We ran PBEsol on AuCa2Zn6 (P-3m1) (remark: without LO-TO splitting) and found that its ω_max(Γ) is 212 cm⁻¹.
We ran HSE06+D3 on Cl2H5N (Imm2) (remark: without LO-TO splitting) and found that its ω_max(Γ) is 3344 cm⁻¹.
When V5Cu (Cmmm) is calculated with r²SCAN (remark: without LO-TO splitting), the ω_max(Γ) is 296 cm⁻¹.
We ran HSE06 on Al2As3In3P2 (R3m) (+0.5% (0001) biaxial strain) (remark: without LO-TO splitting) and found that its ω_max(Γ) is 437 cm⁻¹.
We ran HISS on Cu2Ge (Fm-3m) (remark: without LO-TO splitting) and found that its ω_max(Γ) is 218 cm⁻¹.
We ran PBEsol on CdHgZn5Se7 (R3m) (remark: without LO-TO splitting) and found that its ω_max(Γ) is 237 cm⁻¹.
We ran PET-OMAD-S (machine-learned potential) on HfZn3 (Pm-3m) (remark: without LO-TO splitting) and found that its ω_max(Γ) is 165 cm⁻¹.
We ran MACE-MPA-0 (machine-learned potential) on Cu3O (P6322) (remark: without LO-TO splitting) and found that its ω_max(Γ) is 340 cm⁻¹.
We ran r²SCAN on AgGaGeSe4 (I-4) (+1.2% [100] uniaxial strain) (remark: without LO-TO splitting) and found that its ω_max(Γ) is 273 cm⁻¹.
When C5N4 (R3c) (at 1.5 gigapascals) is calculated with rVV10 (remark: without LO-TO splitting), the ω_max(Γ) is 2293 cm⁻¹.
We ran HSE06 on CdHf2Mg2O8Zn (Imm2) (remark: without LO-TO splitting) and found that its ω_max(Γ) is 701 cm⁻¹.
When Nb2NiPt (I4/mmm) is calculated with HSE06 (remark: without LO-TO splitting), the ω_max(Γ) is 276 cm⁻¹.
When Pd2B (Pnnm) (-2.4% biaxial strain in the (100) plane) is calculated with HSE06 (remark: without LO-TO splitting), the ω_max(Γ) is 605 cm⁻¹.
When Ge2NbTaZr2 (Immm) (+1.5% (001) biaxial strain) is calculated with PET-OMat-S (machine-learned potential) (remark: without LO-TO splitting), the ω_max(Γ) is 248 cm⁻¹.
When CdIrSr2 (Cm) ((001)-plane biaxial strain: +2.25%, cell clamped out of plane) is calculated with r²SCAN (remark: without LO-TO splitting), the ω_max(Γ) is 158 cm⁻¹.
When AsLa2O2SbZn2 (P4mm) is calculated with r²SCAN (remark: without LO-TO splitting), the ω_max(Γ) is 409 cm⁻¹.
When AlIn2Pd9 (Immm) (+1.6% (001) biaxial strain) is calculated with r²SCAN (remark: without LO-TO splitting), the ω_max(Γ) is 245 cm⁻¹.
When Na2InGaH4 (Amm2) (+2.4% uniaxial strain along [001], other dimensions held) is calculated with PBEsol (remark: without LO-TO splitting), the ω_max(Γ) is 1608 cm⁻¹.
We ran HSE06 on cubic double perovskite MnO6Sr2Te (remark: not the ground state; without LO-TO splitting) and found that its ω_max(Γ) is 774 cm⁻¹.
We ran PET-OMat-S (machine-learned potential) on Cd5HgSe2Te4 (P3m1) (remark: without LO-TO splitting) and found that its ω_max(Γ) is 174 cm⁻¹.
When 1T-S2Ti (P-3m1) (+2.4% shear, axes [1-100] and [11-20]) is calculated with GFN1-xTB (tight binding) (remark: without LO-TO splitting), the ω_max(Γ) is 312 cm⁻¹.
We ran PBEsol on InS4Sb (C2/m) (remark: without LO-TO splitting) and found that its ω_max(Γ) is 334 cm⁻¹.
We ran PBEsol on vacancy-ordered double perovskite Cs2HfBr6 (Fm-3m) (remark: without LO-TO splitting) and found that its ω_max(Γ) is 198 cm⁻¹.
We ran r²SCAN on VGeP (P4/nmm) (on the lattice of TaGeP) (remark: without LO-TO splitting) and found that its ω_max(Γ) is 340 cm⁻¹.